DFT results

PET-OMat-S (machine-learned potential) predicts that the (010) surface of Sr3Al2Ge2 [Immm] (7.2 Å film) has a surface energy per unit area of 0.67 J/m^2.
optPBE-vdW predicts that a neutral Cu vacancy (VCu) in monoclinic Rh3Cu [C2/m] (32-atom cell, Cu-rich) (remark: doubtful: it includes the strain energy of another functional's geometry) has an E_f of 1.23 eV.